With PBE, we obtain for ordered Sn0.125Ge0.125Si0.75 [Cm, No. 8] (Cm configuration, 50% heteroatomic pairs) an energy relative to the P-42m order of -3.288 meV/atom.